DFT results

formula; case; functional; remark; outward kinetic energy left to the GeCl once it has escaped (estimated after a recoil of 6.1 eV) [eV]; outward kinetic energy left to the GeCl once it has escaped (estimated after a recoil of 6.884 eV) [eV]
initially clean Ge(100)-p(2×2) (asymmetric dimers) with 3.1 Cl/nm² added; recoil ejection of GeCl from the surface, entire GeCl fragment knocked perpendicularly away from the surface, initially held by 3 Ge–Ge bonds with its Ge atom 2.03 Å lower than the highest atom, lateral cell area 1.28 nm², 0 K; r2SCAN molecular dynamics; not checked against measurements; 0.12; 1.21